Simulation summary

Formula & Space group & measured & Method & Static k value \\
\hline
Ga$_{2}$V$_{3}$O$_{8}$ & C2/c & - & r²SCAN+U and HSE06 & 14.6 \\
Rb$_{2}$UO$_{4}$ & I4/mmm & - & r2SCAN & 11.3 \\
CaB5O7F3 & Cmc21 & - & r2SCAN & 5.4 \\
LaMnTeO$_{6}$ & C2/c & - & r²SCAN+U and HSE06 & 15.7 \\
CoGeTeO$_{6}$ & P$\bar{3}$1c & - & r²SCAN+U and HSE06 & 10.2 \\
orthorhombic FeGaO$_{3}$ & - & - & r²SCAN+U and HSE06 & 17.1 \\
Cd$_{4}$TeSe$_{2}$S & I$\bar{4}$2m & - & r²SCAN and r²SCAN+rVV10 & 10.0 \\
CuGaAlO$_{4}$ & P4$_{1}$22 & - & r²SCAN and HSE06 & 10.4 \\
YAgSeS & P2$_{1}$ & - & r2SCAN & 17.1 \\
GaIrSe$_{3}$ & Pnma & - & r2SCAN & 10.1 \\
Ca$_{5}$VN$_{5}$ & Pbcm & - & r2SCAN & 17.7 \\
T′-La2CuO4 & I4/mmm & La2CuO4 (Cmce): static permittivity 30 & PBEsol+U & 20.2 \\